Computed values

[r2SCAN+U] Ca3Co(SeO3)4 (space group I41/a, No. 88): calculated direct band gap = 3.71 eV
[r2SCAN+U] CuNiPt2O6 (space group Cmmm, No. 65) (remark: elastically unstable): density = 9.59 g cm⁻³
[r2SCAN+U+rVV10] Rb3CuBr5 (space group I422): calculated direct band gap = 0.64 eV
[DFT-r2SCAN] SrCaMg2Sn2 (space group P3m1): Bader partial charge averaged over Sr sites = 1.31 e, Bader partial charge averaged over Ca sites = 1.34 e, Bader partial charge averaged over Mg sites = 1.35 e, Bader partial charge averaged over Sn sites = -2.67 e
[DFT-r2SCAN] ZrMnAu4 (space group P4/mmm, No. 123): shear modulus = 40.1 GPa, tensile modulus = 110 GPa, Poisson's ratio = 0.37, density = 14.4 g cm⁻³, B = 142 GPa, universal elastic anisotropy (AU) = 3.0
[r2SCAN+rVV10] SrGdCuTeSe2 (space group Cmcm): net magnetization = 0.0 μB/atom
[DFT-r2SCAN] CaMgAgZn (space group F-43m, No. 216): absorption cross section per unit volume of a small sphere in water from 400 to 700 nm = 40 μm²/μm³, absorption cross section per unit volume of a small sphere in water from 700 to 1350 nm = 1.7 μm²/μm³
[DFT-r2SCAN] CuAg2Au6 (space group C2/m, No. 12): interband imaginary permittivity ε″ at 0.5 eV = 73, interband imaginary permittivity ε″ at 0.75 eV = 27, interband imaginary permittivity ε″ at 1 eV = 10, interband imaginary permittivity ε″ at 1.25 eV = 5.0, interband imaginary permittivity ε″ at 1.5 eV = 2.9, interband imaginary permittivity ε″ at 2 eV = 3.2